DFT results

[HSE06 hybrid DFT] C in Fd-3m, Pd on C's site, charge 0, spin 1, about C3v symmetry, nucleus: C with 4 C at 1.51 to 1.56 Å and 1 Pd at 2.49 Å, 2.49 Å from the atom with the most spin, mean of 3 alike: isotropic ¹³C hyperfine coupling constant = -7.03 MHz, dipolar part of the ¹³C hyperfine interaction, (A∥ − A_iso)/2 = 0.39 MHz, net spin within the atom's Voronoi cell = -0.004 electrons, s contribution to the site's PAW-sphere spin magnetisation = -0.002 electrons, p-orbital spin population in the atom's PAW sphere = -0.009 electrons
[DD-PBE0 on HSE06 geometries] 3C-SiC in F-43m, B on C's site next to P on Si's site, 3C polytype, charge +1, spin 1/2, about Cs symmetry, nucleus: C with 4 Si at 1.89 Å, 6.16 Å from the atom with the most spin, mean of 2 alike (remark: probably depends on the cell's size): isotropic ¹³C hyperfine coupling constant = 2.96 MHz, dipolar part of the ¹³C hyperfine interaction, (A∥ − A_iso)/2 = 2.38 MHz, net spin within the atom's Voronoi cell = 0.021 electrons